## CrPd3Au(110) slab in C2/c, monoclinic, 8.6 Å thick
r2SCAN+rVV10 results
remark: not the ground state
density of states N(E) averaged over approximately EF ± 0.2 eV: 0.857 states/eV per atom
spin polarisation near the Fermi level: 60.46 %
largest single-site spin moment (m_max): 3.743 μ_B

## Sc4ZrZn(110) slab in P4/mmm, tetragonal, 6.8 Å thick
r2SCAN+D3(BJ)-ATM results
density of states N(E) averaged over approximately EF ± 0.2 eV: 1.808 states/eV per atom